formula; space group; case; theory; near-Fermi-level density of states (DOS, window half-width ≈ 0.2 eV) [states/eV per atom]
InAlPt; P4/nmm; +0.75% uniaxial strain along [100]; DFT-LDA; 0.389